Calculated properties

Calculations on LiBaSb in #187 with r²SCAN+rVV10 yield an E<sub>form</sub> of -1.13 eV/atom. Calculations on YCo5 in P6/mmm with r²SCAN yield an E<sub>form</sub> of -0.07 eV/atom. With r²SCAN, we obtain for Na<sub>3</sub>TmTl<sub>4</sub> in #229 an E<sub>form</sub> of -0.25 eV/atom. With r²SCAN+rVV10, we obtain for Bi<sub>2</sub>ZrB<sub>2</sub>O<sub>8</sub> in #166 an E<sub>form</sub> of -2.25 eV/atom.